Calculated properties

When Hg<sub>8</sub>Cu<sub>3</sub>Pd<sub>4</sub> (I4/mmm) is calculated with r2SCAN, the formation energy is 0.0 eV/atom. When W<sub>2</sub>TiCs<sub>2</sub>TeO<sub>12</sub> (C2/m) is calculated with HSE06, the net magnetic moment is 0.0 μB/atom. When CsBa5Ti17NbSb24 (Fmm2) is calculated with r2SCAN+rVV10, the formation energy is -0.7 eV/atom. When Ga<sub>2</sub>HgSe<sub>2</sub>S<sub>2</sub> (P-4m2) is calculated with HSE06, the calculated band gap is 1.2 eV. In experiments on BP (F-43m), the bulk modulus is 173 GPa. When zinc-blende boron monophosphide is calculated with r2SCAN+rVV10, the bulk modulus is 171 GPa. When Sc<sub>4</sub>NiCuS<sub>8</sub> (F-43m) is calculated with r2SCAN, the bulk modulus is 81 GPa. We ran r2SCAN+rVV10 on Ru<sub>3</sub>TaLa<sub>2</sub> (R-3m) (remark: the magnetic order is undecided) and found that its net magnetic moment is 0.1 μB/atom. When LiCuAl2 (F-43m) is calculated with PBEsol, the formation energy is -0.1 eV/atom.